Compound & Space group & Case & Theory & Remark & Result & measured \\
\hline
SiGeP$_{2}$O & P2$_{1}$ & - & DFT (r2SCAN) & - & ΔE$_{f}$ -0.65 eV/atom & - \\
AgLi$_{2}$Cl$_{3}$ & Immm & - & DFT (PBEsol) & without LO-TO splitting & highest optical phonon frequency at Γ 280 cm⁻¹ & - \\
AuPdCoFe & Pmmm & - & DFT (PBEsol) & - & volume per atom 13.5 Å^3/atom & - \\
In$_{4}$PAsSb$_{2}$ & P3m1 & - & rSCAN & - & volume per atom 31.0 Å^3/atom & - \\
ScSbSeTe$_{2}$ & C2/m & - & DFT-LDA & - & volume per atom 27.7 Å^3/atom & - \\
cubic perovskite CdCsBr$_{3}$ & - & - & DFT (r2SCAN) & - & G$_{H}$ 14.26 GPa; Young's modulus (Voigt–Reuss–Hill average) 36.81 GPa; C11 52.77 GPa; C12 17.69 GPa; C44 12.41 GPa; ν (Hill average) 0.291 & CdCsBr3 (P63/mmc): shear modulus 4.5 GPa (G44 = G55, approximate) \\
trigonal Co2Pd2SeSTe2 & P3m1 & - & PET-OMat-S (machine-learned potential) & - & ΔE$_{f}$ -0.18 eV/atom & - \\
Ga$_{10}$Co$_{3}$Eu$_{2}$ & P4/mbm & - & PBE+U & - & ΔE$_{f}$ -0.28 eV/atom & - \\
Ni & - & -0.8% uniaxial deformation along [001] & SCAN & - & DOS near E$_{F}$ (about ±0.2 eV) 1.179 states/eV per atom; average v$_{F}$ 3.643 10⁵ m/s; DOS spin polarization near E$_{F}$ -76.26 %; maximum local spin moment 0.761 μB; strain energy 0.438 meV atom⁻¹; uniaxial stress σ (positive in tension) -1.144 GPa & unstrained Ni (fcc, Fm-3m): ordered moment 0.6 μB (for Ni, 0 K, neutron diffraction) \\
ordered In$_{0.5}$Al$_{0.5}$N & Pna2$_{1}$ & - & DFT (PBEsol) & - & calculated energy band gap 1.59 eV & In0.5Al0.5N (alloy, wurtzite, P63mc): optical gap 2.56 eV (film, sputtered on sapphire, degenerate n-type 10^20-10^21 cm-3, Burstein-Moss shifted) \\
Ge$_{3}$N$_{4}$ & I$\bar{4}$3d & - & HSE06@PBE & - & calculated lowest direct bandgap 3.209 eV & - \\
SnZrSr$_{2}$O$_{6}$ & I4/m & - & DFT (PBEsol) & - & volume per atom 13.5 Å^3/atom & - \\
GaInY$_{2}$O$_{6}$ & P$\bar{6}$m2 & - & DFT (PBEsol) & - & C13 127.0 GPa; C33 223.2 GPa; C44 79.76 GPa; ν (Hill average) 0.325; longitudinal sound speed in the polycrystalline material 6.561 km/s; S-wave velocity of the polycrystalline material 3.338 km/s & - \\
In$_{2}$ScYN$_{4}$ & P2/m & under uniaxial strain of +1% in the [100] direction, other dimensions fixed & MACE-MPA-0 (machine-learned potential) & - & strain energy 0.895 meV atom⁻¹; uniaxial stress σ (positive in tension) 2.162 GPa & - \\
hcp Zr & - & +1% uniaxial deformation along [11$\bar{2}$0] & EAM (force field) & - & strain energy 0.689 meV atom⁻¹; uniaxial stress σ (positive in tension) 0.953 GPa & - \\
InGa2P3 & P3m1 & -3% uniaxial strain along [0001] & PW91 & - & calculated lowest direct bandgap 0.985 eV & - \\
zinc-blende InP & F-43m & - & DFT (PBE) & - & mass per unit volume 4.571 g/cm³; nearest-neighbor distance averaged over all atoms 2.581 Å; cell length a 5.961 Å; average of the 4 shortest interatomic distances from the In site 2.581 Å & density 4.78 g/cm³ (zincblende), a = 5.869 Å (sphalerite, 298 K) \\
In2GaAl3As6 & P3m1 & - & DFT (PBE) & - & C33 126.5 GPa; C44 26.98 GPa; ν (Hill average) 0.263; hardness (Vickers, empirical estimate) 4.982 GPa; longitudinal sound speed in the polycrystalline material 4.771 km/s; S-wave velocity of the polycrystalline material 2.704 km/s & - \\
ZnMn$_{3}$C & Pm$\bar{3}$m & ferromagnetic order & DFT (PBEsol) & - & ΔE$_{f}$ -0.05 eV/atom & - \\
Au4InGe & P-6m2 & - & DFT (PBE) & - & volume per atom 19.3 Å^3/atom & - \\
tetragonal Pb3SSeTe & I4mm & - & DFT (PBEsol) & doubtful: the gap is so narrow that the bands may be inverted & hole effective mass (harmonic mean over directions) 0.146 m0 & - \\
InFe3O6 & R3 & - & hybrid DFT (HSE06) & - & maximum local spin moment 4.175 μB & - \\
K$_{6}$Cl$_{5}$Br & Cmmm & - & DFT (PBEsol) & - & mass per unit volume 2.563 g/cm³; nearest-neighbor distance averaged over all atoms 3.232 Å; cell length a 7.517 Å; b-axis length 22.55 Å; length of lattice vector c 3.759 Å; avg. 1NN shell distance (K site) 3.425 Å & - \\
Ti$_{2}$CaSrO$_{6}$ & I$\bar{4}$2m & - & rigid-ion Morse (force field) & - & volume per atom 11.7 Å^3/atom & - \\